Calculated properties

freestanding HfO₂ membrane with (112) faces and 8 cation layers, derived from the tetragonal P42/nmc polymorph, ε_∥ = +3% (biaxial), both faces clean, (hkl) in the 3.6 × 3.6 × 5.2 Å setting / one-shot HSE06 on r2SCAN+rVV10 orbitals and geometries (remark: not checked against measurements; the film left that phase as it relaxed, and what it became depends on the search; the k-mesh can miss a band edge) / mean ionization potential (IP) of the top and bottom surfaces: 7.88 eV / depth of the conduction band minimum below the vacuum level, averaged over both faces: 1.63 eV / computed band gap (counting any surface states): 6.2 eV
vacuum-separated Hf₀.₅Zr₀.₅O₂ (100) slab containing 6 cation layers and constructed from the monoclinic structure (space group P21/c), alternating Hf and Zr planes, +3% biaxial strain, clean surfaces / HSE06 on r2SCAN+rVV10 geometries (remark: not checked against measurements; the k-mesh can miss a band edge) / mean ionization potential (IP) of the top and bottom surfaces: 8.29 eV / depth of the conduction band minimum below the vacuum level, averaged over both faces: 3.35 eV / computed band gap (counting any surface states): 4.9 eV
a free-standing (001) film of 6 cation layers cut from polar orthorhombic (Pca21) ZrO2, polar axis c, bare, faces named by its polarization as cut / HSE06 on r2SCAN+rVV10 geometries (remark: not checked against measurements; the film left that phase as it relaxed, and what it became depends on the search; the k-mesh can miss a band edge) / IP of the P+ surface: 8.18 eV / IE of the P⁻ face: 8.18 eV / electron affinity χ of the positively poled surface: 2.94 eV / E_vac − E_CBM at the negative polar face: 2.94 eV / computed band gap (counting any surface states): 5.2 eV